Computed values

[RPA@r2SCAN] Ag2Al (Immm): formation enthalpy = -0.05 eV atom⁻¹
[TPSS] CuBa2F6 (I4/mmm) (remark: doubtful: it includes the strain energy of another functional's geometry): formation enthalpy = -3.10 eV atom⁻¹